Computed values

## bulk wurtzite Ga0.67Sc0.33N, ordered alloy with zigzag chains of the rarer cation, stress-free
r²SCAN+rVV10 results
remark: not checked against measurements
edge a of its 12-atom cell: 5.725 Å
edge b of its 12-atom cell: 5.725 Å
edge c of its 12-atom cell: 5.174 Å

## SiH2I2 on bare TiO2 anatase (101), coverage 0.86 per nm², reacted: split into SiH2I (on O and Ti) and I (on Ti), 1 I-Si bond opened
rev-vdW-DF2//r²SCAN+rVV10 results
remark: not checked against measurements; other products may be lower
reactive adsorption energy relative to the gas-phase molecule (negative = exothermic): -1.37 eV

## a bilayer of MoSSe (S-Mo-Se from the bottom) on MoSSe (Se-Mo-S from the bottom) sliding from AbA BcB to AbA CaC stacking, sites lettered from the bottom, anions in capitals
rev-vdW-DF2 results
remark: not checked against measurements
in-plane lattice parameter a constrained to the monolayer value: 3.228 Å
shift in the vacuum electrostatic potential step, Δ(V_above − V_below): 151.0 mV
switchable 2D polarization (half the absolute change in out-of-plane dipole moment per unit area): 0.669 pC/m
second-order 2D elastic constant C11 of a single sheet: 126.2 N/m
second-order 2D elastic constant C12 of a single sheet: 28.2 N/m

## InGaZnO4 in a low-density amorphous state at 5.24 g/cm³, In atom (with a share of the trapped electrons; neighbours O at 2.13, 2.17 and 2.20 Å; nearest metal Zn at 2.58 Å; 2.58 Å from the defect) at interstitial H (charge -1; as a hydroxyl; nearest metals Ga at 2.4 Å, Zn at 2.5 Å, Zn at 2.5 Å, In at 2.6 Å and In at 3.1 Å)
HSE06 ΔSCF on r²SCAN geometries results
remark: not checked against measurements; a learned potential made the glass; metals trap two of the electrons, and in HSE06 such forms are almost never as stable as charge +1; includes a lasting rearrangement of the glass; without the cell's charged background, about 0.2 eV higher per unit of positive charge
ΔBE(In 3d) relative to the In mean in the defect-free film: -0.33 eV

## P-doped silica glass (PSG, atomic P/Si = 1/8, Si32P4O74 supercell), reaction Si-O + HCl → Si-Cl + H-O of one molecule with one Si-O bond, arithmetic mean across 3 typical bonds
r²SCAN on r²SCAN+rVV10 geometries results
remark: barely checked against measurements; the glass is a bond-switching model; probably about 0.2 eV too low, to judge by coupled cluster on molecules; at some sites a higher saddle may lie on the way
TS energy (relative to the isolated molecule and bare glass): 2.03 eV
Ea (from the molecule's lowest state next to the bond): 1.98 eV

## methylated a-SiO2 (SiOCH model) with 2.8 Si-CH3 and 1.4 OH per nm², reaction [C7H5O2]* + Ru(EtCp)2 → EtCp* + [C7H5O2]Ru(EtCp) (Ru(EtCp)2 = bis(ethylcyclopentadienyl)ruthenium) at a full inhibitor layer of benzoic acid (bound by PhCOOH + OH* → C7H5O2* + H2O; 0.7 per nm²), 1.45 nm² periodic slab, gas held at 10 Pa
transition-state theory on optB88-vdW//r²SCAN+rVV10 results
remark: not checked against measurements; a higher saddle may lie on the way; from a constrained structure, not a true saddle; one patch of a glass that a learned potential made; the slab may have a lower form; with estimated vibrations
log10 of the net turnover frequency in s⁻¹ at 150 °C, neglecting competing reactions: -35.8
log10 of the net turnover frequency in s⁻¹ at 250 °C, neglecting competing reactions: -29.2
log10 of the net turnover frequency in s⁻¹ at 350 °C, neglecting competing reactions: -24.7

## fifth transition state in the aqueous cleavage of the Si-N bond of SiH(NH2)2-NHSiH3 (a cluster model of hydrogen-rich nitride or polysilazane) by water (helped by H3PO4), 3 further explicit waters, etchant at 1 mol/L, associative path; at this point: Si-O breaks
ωB97M-V/SMD//B3LYP-D4 results
Wiberg bond index of the Si–N bond to the leaving group: 0.69
net atomic charge of the silicon centre from intrinsic atomic orbitals: 1.50 e
q_IAO(leaving N): -1.20 e

## clean tungsten (110) surface, ordered monolayer of the alkyne C14H26 (R-C≡CH → RCC* + ½ H2, R = dodecyl), areal density 4.04 nm⁻², 2-molecule supercell
rev-vdW-DF2 results
remark: this kind of calculation missed its lab check
monolayer height, measured from the uncoated surface's highest atom to the molecules' highest atom with H omitted: 13.2 Å

## sublimation 1/2 Y2(C2H12B2N)6(s) → YB6C6H36N3(g) (C2H12B2N has SMILES [BH3-][N+]([BH3-])(C)C), molecular crystal, space group Pna21, 4 formula units per primitive cell
PBE0-D4//rev-vdW-DF2 results
remark: the same calculation in rev-vdW-DF2 missed its lab check on differences between like compounds
vibrationless sublimation energy Δ_subE at 0 K: 185.6 kJ mol⁻¹
estimated sublimation enthalpy ΔH_sub at 298 K (static ΔE_sub − 2RT): 180.6 kJ mol⁻¹

## the reaction CH* → C* + H* on Al-terminated γ-TiAl(110)
rev-vdW-DF2 results
remark: not checked against measurements
reaction energy for separately adsorbed reactants and products: -0.02 eV

## N diffusion into the Ni/Si-terminated NiSi(111) surface, axes b < a < c, the most weakly bound atom of an adsorbed layer of 10.4 N atoms/nm² (8 per cell), with the others left on the surface, from its most stable site up to 2.15 Å deep to that 2.15 to 4.3 Å deep
rev-vdW-DF2 results
remark: not checked against measurements; a whole plane shifted sideways, so it may depend on the slab's size; metastable, as a structure with a displaced host atom lies lower
zero-point-exclusive overall barrier height: 1.84 eV
ZPE correction to Ea: -0.03 eV
preexponential factor A at 300 °C: 7.8e+12 s⁻¹

## cubic Cu2O in Pn-3m, Ta at the Cu position (TaCu)
r²SCAN with HSE06 band edges results
remark: a further charge may be stable
highest stable charge state: 3 e

## Ru(0001), with a quarter layer of O in hcp hollows (2×2), intact adsorbed MoO2Cl2, coverage 0.99 per nm²
r²SCAN on r²SCAN+rVV10 geometries results
remark: at best metastable, as a reacted form is lower
surface work function in the presence of the adsorbate: 5.69 eV

## Sc2RuIn in P4/mmm, r2SCAN structure
LAK + Boltzmann transport with a constant relaxation time results
remark: the same calculation in r2SCAN missed its lab check on Hall coefficients for a constant mean free path
initial slope dρ_H/dB of the ordinary Hall resistivity for B ∥ a at 295 K (negative if electron-like): 2.59 ×10⁻¹⁰ m³/C
ordinary weak-field Hall coefficient at 295 K with the field along the c axis (negative for electron-like carriers): 6.53 ×10⁻¹⁰ m³/C
directionally averaged low-field Hall coefficient R0 at T = 295 K: 3.90 ×10⁻¹⁰ m³/C

## Nb adatom on free-standing 1L 1H-TaS2 with one top-face S atom exchanged for O, adatom binding site reached from the lower side
rev-vdW-DF2 results
remark: the same calculation in r2SCAN+rVV10 missed its lab check
atom height above the monolayer mid-plane: -2.26 Å

## gas-phase ion-pair formation e⁻ + AlH(nPr) → AlH⁻ + nPr⁺ (rearranged) + e⁻
CCSD(T)//ωB97X-D3(BJ) results
remark: not checked against measurements
thermochemical reaction threshold ΔE(0 K): 8.79 eV

## formation of [Zr(OH)3(H2O)3]⁺(aq) from [Zr(OH)2(H2O)6]²⁺(aq) with release of H⁺ and 2 H2O into solution
r²SCAN-D4/SMD//B3LYP-D4 with 12 explicit outer waters results
remark: the same calculation in ωB97M-V/SMD missed its lab check; the method's mean absolute error on like measurements is 2.6 log units
negative base-10 logarithm of the acid dissociation constant at 25 °C: 0.8

## cubic CoSi2 in Fm-3m, Mn solute, Δμi ≤ 0 and vacancy E_f ≥ 0 as the only bounds on the rich limits, no limits from other compounds
PBEsol on r²SCAN geometries results
remark: not checked against measurements
Q_int (equilibrium, Co-rich, from the most stable site): 2.99 eV
Q_int (equilibrium, Si-rich, from the most stable site): 2.99 eV

## CH3CCHC(ads) → CH2CCHC(ads) + H(ads) on the Ni(111) surface
r²SCAN+rVV10//rev-vdW-DF2 results
remark: not checked against measurements
reaction energy for separately adsorbed reactants and products: -0.10 eV

## IrSi(011) (Si termination, axes b < a < c) with a CHC adlayer, in-plane cell area 1.57 nm²
RPBE//rev-vdW-DF2 results
remark: not checked against measurements
E_f per adsorbate at 0.6 nm⁻² (average, referenced to CH4(g) and H2(g)): 3.81 eV
E_f per adsorbate at 2.5 nm⁻² (average, referenced to CH4(g) and H2(g)): 3.76 eV
E_f per adsorbate at 10.2 nm⁻² (average, referenced to CH4(g) and H2(g)): 4.43 eV

## reaction LaFCl2(g) + e⁻ → LaFCl⁺(g) + Cl⁻(g) + e⁻
ωB97M-V//ωB97X-D3(BJ) results
remark: not checked against measurements
thermochemical reaction threshold ΔE(0 K): 7.53 eV

## amorphous Al2O3 with 7.2 OH per nm², reaction Mo(CO)6 → Mo(CO)5* + CO at a full inhibitor layer of (dimethylamino)trimethylsilane (bound by SiMe3(NMe2) + H* → SiC3H9* + C2H7N; 2.7 per nm²), less one molecule per cell,, 1.11 nm² cell
r²SCAN+rVV10 results
remark: one patch of a glass that a learned potential made; the slab has a lower form
r‡(Mo–O) for the reacting atoms: 2.81 Å
r‡(Mo–C) for the reacting atoms: 2.80 Å

## the gas-phase abstraction Ru(C2H5)Cp(CO)2 + CH3 → Ru(CH3CH)Cp(CO)2 + CH4
PBE0-D3(BJ)//ωB97X-D3(BJ) results
remark: the same calculation in ωB97M-V missed its lab check on transition metals' reaction enthalpies
ΔH of reaction at 298 K: -38.1 kJ mol⁻¹

## SiO2/Si(001) (model 3), Si dangling bond (backed by three Si, a model of the Pb1 centre) near the interface, 1.0 Å into the Si from interface 1, total charge 0, reaction: Si• + H2 → Si-H + H
r2SCAN results
remark: one path at one site in one model; the same calculation in HSE06 missed its lab check
activation energy of the forward reaction: 1.23 eV
reverse activation energy: 0.08 eV
reaction energy ΔEr (EFS − EIS): 1.15 eV

## ferroelectric orthorhombic HfO2, P diffusing interstitially, path: the lowest for long-range travel along one line, charge -1
PBEsol results
remark: not checked against measurements
migration energy ΔEm: 0.59 eV

## defect-free Si-O bonding site near the interface of an a-SiO2 film on a-InGaZnO4 (model 2), 2.1 Å into the amorphous SiO2 from interface 1, total charge 0, reaction: Si-O + NH3 → Si-NH2 + H-O
RPBE + transition-state theory with a kT/h prefactor results
remark: one path at one site in one model; may include a change elsewhere in the stack; not checked against measurements
log₁₀ of the forward reaction rate (s⁻¹) including zero-point energy at 125 °C: -9.0
log₁₀ of the forward reaction rate (s⁻¹) including zero-point energy at 400 °C: 0.2
log10 of the backward rate constant in s⁻¹, including ZPE correction, at 125 °C: -2.2
log10 of the backward rate constant in s⁻¹, including ZPE correction, at 400 °C: 4.2

## the gas-phase dissociative ionization e⁻ + B(SMe)3 → B(SMe)2 + SMe⁺ + 2 e⁻
ωB97M-V//ωB97X-D3(BJ) results
remark: not checked against measurements
thermochemical reaction threshold ΔE(0 K): 13.47 eV

## tellurantimony (Sb2Te3), Si at the Sb position (SiSb), using elemental reference phases for the atomic chemical potentials
r²SCAN+rVV10 with HSE06 band edges results
remark: an unsure finite-size correction; not checked against measurements
formation energy for EF in the middle of the band gap: 0.61 eV
thermodynamically stable charge state at EF = E_VBM + Eg/2: -1 e

## indium gallium oxide (amorphous, 1 In per 1 Ga), In atom (with a share of the trapped electrons; neighbours O at 2.15, 2.24, 2.24, 2.30 and 2.44 Å; nearest metal Ga at 2.68 Å; 2.86 Å from the defect) at interstitial H (charge -1; as a hydroxyl; nearest metals Ga at 2.4 Å, Ga at 2.5 Å, Ga at 2.5 Å, Ga at 2.8 Å and In at 2.9 Å)
r2SCAN results
remark: a learned potential made the glass; it may ionize in a larger cell; metals trap two of the electrons, and in HSE06 such forms are almost never as stable as charge +1; includes a lasting rearrangement of the glass
defect-induced increase in the s-electron population of the atom's sphere: 0.12

## a 5-layer stack of WSe2 in AbA BcB AbA BaB AcA stacking, sites lettered from the bottom, anions in capitals
HSE06 on r²SCAN+rVV10 geometries results
remark: not checked against measurements
avg. ESP at layer 2 atoms minus avg. ESP at layer 1 atoms (bottom-up numbering): -35.9 mV
avg. ESP at layer 3 atoms minus avg. ESP at layer 2 atoms (bottom-up numbering): 44.3 mV
avg. ESP at layer 4 atoms minus avg. ESP at layer 3 atoms (bottom-up numbering): -0.2 mV
avg. ESP at layer 5 atoms minus avg. ESP at layer 4 atoms (bottom-up numbering): -51.4 mV

## amorphous indium gallium zinc oxide with an atomic ratio of In:Ga:Zn = 2:3:1, O atom (neighbours Ga at 1.91 Å (which has 3 O), Zn at 1.95 Å (4 O), In at 2.37 Å (5 O), In at 2.38 Å (5 O); 2.19 Å from the defect) at an O vacancy (charge +1; the missing O was bonded to 2 In and 2 Ga; nearest metals Ga at 1.8 Å, Ga at 2.1 Å, In at 2.2 Å, In at 2.5 Å and Zn at 3.3 Å)
LAK on r²SCAN geometries results
remark: a learned potential made the glass; this form is never the stable one in HSE06
s-projected atomic spin population (PAW sphere): 0.011 electrons
p component of the local spin magnetization in the PAW sphere: 0.074 electrons

## a 5-atom Al cluster on bare ZrN(100), lowest heaped or upright form
r²SCAN+rVV10 results
shortest intracluster Al–Al distance: 2.67 Å
shortest adsorbate–N(surface) distance: 2.00 Å
net Bader charge of the cluster: 0.70 e
total Hirshfeld spin moment of the cluster: 0.0 Bohr magnetons
adhesion energy of the cluster to the support, without cluster relaxation energy (positive = attractive): 9.68 eV